First-principles data

La<sub>2</sub>TaNbO<sub>8</sub> (P2), uniaxial [001] strain of -0.5% by PBEsol => mean atomic volume 13.5 Å^3/atom
ScLuO<sub>3</sub> (P3m1) by MACE-MPA-0 (machine-learned potential) => elastic stiffness coefficient c<sub>11</sub> 268.1 GPa, elastic stiffness coefficient c<sub>12</sub> 147.4 GPa, elastic stiffness coefficient c<sub>13</sub> 107.9 GPa, elastic stiffness coefficient c<sub>33</sub> 189.8 GPa, elastic stiffness coefficient c<sub>44</sub> 85.76 GPa
MgZn<sub>4</sub>S<sub>5</sub> (R3m) by MACE-MPA-0+D3(BJ) (machine-learned potential) => mean atomic volume 20.1 Å^3/atom
LaIrSi3 (I4mm) by PBEsol => density of electronic states g(E) within roughly 0.2 eV on either side of the Fermi level 0.324 states/eV per atom